crystal & symmetry & system & theory & result \\
\hline
Mg3Ti2VN6 & P-1 & - & DFT (r2SCAN) & field gradient Vzz (V) -3.88 ×10²¹ V/m²; field gradient's asymmetry (V) 0.43; quadrupole coupling size (V) 4.87 MHz; highest NQR line (V) 1.03 MHz \\
rhombohedral Ba$_{2}$Pd$_{2}$Al & R$\bar{3}$m & - & r2SCAN+rVV10 & permittivity at 633 nm (ε1) -3.3; permittivity at 633 nm (ε2) 7.1 \\
tetragonal MgAl$_{2}$GeN$_{4}$ & I$\bar{4}$2m & - & r2SCAN shifted to the HSE06 gap & refractive index at 589 nm (across c) 2.09; refractive index at 589 nm (along c) 2.13 \\
La3Sb5O12 & I-43m & 121Sb Mössbauer spectrum & DFT (r2SCAN) & mean isomer shift against InSb -2.92 mm/s \\